scheelite-type BaWO4 (space group I41/a), -3% biaxial strain in the (001) plane
functional: evGW0@r2SCAN
calculated lowest direct band-gap energy E_dir: 7.331 eV